formula; symmetry; functional; result
Ba2GeSbSe5; Cmc21; r²SCAN+rVV10; volume 29.5 Å^3/atom
Np₂O₂S; #164; r2SCAN; "electron effective mass mn* (density of states) 4.6 m_0; effective density of states for electrons at T = 300 K 2.5e+20 per cm³; separation between the lowest conduction band and the next one of the same spin 0.03 eV; hole effective mass 8.1 m_0; valence-band density-of-states effective mass 11 m_0; effective density of states for holes at T = 300 K 8.9e+20 per cm³"
Ti6RuTe2; P-62m; r2SCAN; "Ti–Ru nearest-neighbor distance 2.50 Å; Ti–Te nearest-neighbor distance 2.81 Å"
MnNb₂Ta₂; #139; r2SCAN; "L* (CIELAB colour) 82; CIE 1976 a* coordinate 1; CIELAB b* (+ yellow, − blue) 2; C* value in CIELAB color space 2"
Sr2LaRuO6; C2/m; r²SCAN shifted to the HSE06 gap; "long-wavelength index of refraction 2.19; ε_inf 4.82; n at 589 nm 2.31; zero-frequency electronic birefringence Δn(0) 0.033; birefringence (λ = 589 nm) 0.047; direct absorption onset at α = 1 μm⁻¹ 3.00 eV"
CeLa₂Cs₃S₆; #12; r²SCAN+rVV10; "E above hull 2 meV/atom; atomization energy per atom 4.97 eV/atom; density ρ 4.36 g/cm3"
PdRhLa₂P₂O₂; #115; r2SCAN; "number of electrons in occupied 4d states per Pd atom 9.2; centroid of the occupied Pd 4d PDOS (EF = 0) -4.37 eV; number of electrons in occupied 3p states per P atom 3.6; centroid of the occupied P 3p PDOS (EF = 0) -4.19 eV; number of electrons in occupied 2p states per O atom 4.7; centroid of the occupied O 2p PDOS (EF = 0) -4.13 eV"
CuRh₃Ca₂As₄; #115; r2SCAN; "mean Ca Bader volume 13.6 Å³; mean Rh Bader volume 19.7 Å³; mean Cu Bader volume 14.4 Å³; mean As Bader volume 19.9 Å³"
Hf₂AsS₂; #166; r²SCAN+rVV10; "unscreened intraband plasma energy 3.51 eV; minimum unscreened plasma energy over polarizations 0.81 eV; lowest bulk plasmon energy 7.86 eV; interband transition threshold 0.75 eV; solar absorptivity of the opaque material 60 %; T_vis of a 10 nm film 59 %"
TaCu₃Te₂Se₂; #35; r²SCAN+rVV10; "average Bader charge of Cu 0.23 e; average Bader charge of Ta 1.52 e; average Bader charge of Te -0.42 e; average Bader charge of Se -0.70 e"
NaCl-type tin arsenide; -; r2SCAN; "reflectance dip wavelength 500 nm; reflectance R(λ_dip) 74 %"
Sn₂Hg₃Rb₂S₈; #14; r²SCAN+rVV10; "number of electrons in occupied 4p states per Rb atom 6.0; DOS-weighted average of E − E_VBM over occupied Rb 4p states -9.66 eV; number of electrons in occupied 5d states per Hg atom 9.9; DOS-weighted average of E − E_VBM over occupied Hg 5d states -6.11 eV; number of electrons in occupied 5s states per Sn atom 1.2; DOS-weighted average of E − E_VBM over occupied Sn 5s states -8.11 eV"
ZrLi₂Rb₂Se₄; #12; r²SCAN+rVV10; "average Bader charge of Rb 0.79 e; average Bader charge of Li 0.87 e; average Bader charge of Zr 2.09 e; average Bader charge of Se -1.35 e"
HfRhGa2; Cmcm; r2SCAN; "interband contribution to ε2 at 3 eV 14; interband contribution to ε2 at 5 eV 11"
ScLa₃Sr₃Se₈; #166; r²SCAN+rVV10; incompressibility 53 GPa
AgLi₂AsSe₄; #82; r²SCAN+rVV10; formation energy from the elements -0.56 eV/atom